Computed values

tetragonal Nb4W (I4/m), ε_biax = +0.75% in the (001) plane | PBEsol | lowest optical phonon frequency at Γ (imaginary shown as negative) 144.4 cm-1
orthorhombic TeTi5 (Cmmm), at 12 GPa | PET-OMAD-S (machine-learned potential) | lowest optical phonon frequency at Γ (imaginary shown as negative) 95.19 cm-1
orthorhombic CdMgS2 (Pmn2_1), -2.4% uniaxial strain parallel to [001] | r2SCAN+D3(BJ)-ATM | lowest optical phonon frequency at Γ (imaginary shown as negative) 50.99 cm-1 | average ε_∞ 4.521 | orientationally averaged refractive index in the long-wavelength limit 2.126
CHf2In MAX phase (P6_3/mmc) | r2SCAN | lowest optical phonon frequency at Γ (imaginary shown as negative) 47.63 cm-1